With r²SCAN+rVV10, we obtain for the Pm3̄m YB₆(111)/C2/c CaGa₄O₇(110) interface a minimum atom–atom distance between film and substrate of 1.49 Å and an interface dipole of 0.283 eV.